Simulation summary

gas-phase reaction CF3Cl → CF2Cl + F / PBE0-D3(BJ) / reactant C-F distance to the leaving group: 1.322 Å / total bond order to the leaving ligand (Wiberg-Mayer analysis): 0.92 / relaxed force constant of the bond that breaks: 582 N/m / QTAIM charge of the leaving ligand in the reactant: -0.64 e / non-ZPE-corrected dissociation energy to fragments in their unrelaxed geometries: 511 kJ/mol